Calculated properties

As2Ir2O7 (Fd-3m) by PBEsol → electronic DOS in a window of about ±0.4 eV centered on the Fermi energy 0.328 states/eV per atom
PdPtB (P2/m) by r2SCAN → density ρ 13.39 g/cm^3, average nearest-neighbor distance 2.119 Å